FeBi (P6_3/mmc, hexagonal), compare: elements | BEEF-vdW | formation energy calculated with the BEEF-vdW functional 0.390 eV/atom | formation energy uncertainty from the BEEF-vdW ensemble 0.144 eV/atom
Sc2Zr3S5 (P-6m2, hexagonal), compare: mixture | BEEF-vdW | formation energy calculated with the BEEF-vdW functional -1.686 eV/atom | formation energy uncertainty from the BEEF-vdW ensemble 0.159 eV/atom | ensemble spread of the energy of decomposition into competing phases 6 meV/atom | fraction of the ensemble in which it is lower in energy than the mixture of competing phases 0.00 %
Ni4AlPSe4 (P-3m1, trigonal), compare: mixture | BEEF-vdW | formation energy calculated with the BEEF-vdW functional -0.411 eV/atom | formation energy uncertainty from the BEEF-vdW ensemble 0.082 eV/atom | ensemble spread of the energy of decomposition into competing phases 21 meV/atom | fraction of the ensemble in which it is lower in energy than the mixture of competing phases 1 %
kotulskite (PdTe) (P63/mmc), compare: mixture | BEEF-vdW | formation energy calculated with the BEEF-vdW functional -0.316 eV/atom | formation energy uncertainty from the BEEF-vdW ensemble 0.093 eV/atom | ensemble spread of the energy of decomposition into competing phases 31 meV/atom | fraction of the ensemble in which it is lower in energy than the mixture of competing phases 37 %; vs experiment: formation enthalpy = -39 kJ/mol (298 K)